wurtzite-type AlN containing Si at 6.25% of cation sites and charge-balancing cation vacancies at 2.08% of cation sites, (0001) film, -3% biaxial strain, one Al44Si3N48 SQS, lowest-barrier unconstrained switching path found, 48 f.u. by HSE06 on r²SCAN+rVV10 geometries => theoretical E_g (at the transition state) 4.28 eV
sphalerite-type Al0.75Sc0.25N with P on 4.17% of the anion positions, zero external stress, random alloy modelled by one Al36Sc12P2N46 SQS by r²SCAN (remark: the same calculation in HSE06 missed its lab check) => theoretical E_g (counting any defect levels) 2.67 eV
layered hexagonal (held flat) AlN with Mg on 25% of the cation sites and W on 8.33% of the cation sites, stress-free, one quasi-random Al32Mg12W4N48 cell by HSE06 on r²SCAN+rVV10 geometries (remark: this method missed its lab check; a structure has almost no gap, so the k-mesh may be too coarse) => theoretical E_g (counting any defect levels) 0.51 eV
Sn-doped orthorhombic Pbcn Hf0.5Zr0.5O2 with 6.25% of cation sites doped, epitaxial constraint: polar phase (111), biaxial strain +2%, orientation of lowest energy for this phase, 1 SQS, Hf15Zr15Sn2O64 by r²SCAN (remark: not checked against measurements) => theoretical E_g (counting any defect levels) 4.72 eV